Crystal	Space group	Case	Functional	Result
Hf1 O4 Sn1	P-421m	-	SG4	calculated widest gap near the Fermi level 2.584 eV; calculated gap between filled and empty levels 2.584 eV
rhombohedral BiFeO3	R3c	Na substituting for Fe, 1 in 8	DFT-HSE06	calculated widest gap near the Fermi level 1.864 eV; calculated gap between filled and empty levels 0.000 eV; net spin moment of the cell 3 μB; largest spin moment on one atom 4.124 μB